First-principles data

hybrid DFT (HSE06) predicts that a Cd atom occupying a Hg lattice site (5-fold site) in triclinic HgTeO<sub>3</sub> [No. 2] (1/8 substitution) has a calculated largest E<sub>g</sub> near the Fermi energy of 3.705 eV and a calculated energy gap between occupied and unoccupied states of 3.705 eV.
DFT (r2SCAN) gives a tetragonal BaAu<sub>2</sub>GaAl(100) slab [No. 119] (6.7 Å thick layer) a work function of 3.26 eV.
BEEF-vdW predicts that SrMoF6 [I4/m] has a calculated band gap of 0.00 eV.
DFT (r2SCAN) predicts that a B atom occupying an Al lattice site (site 2 of 3) in monoclinic InAlN<sub>2</sub> [No. 8] (1/8 substitution) (remark: doubtful: a label or description may not fit the structure that was computed) has an avg. dopant–NN distance (4 neighbors) of 1.815 Å.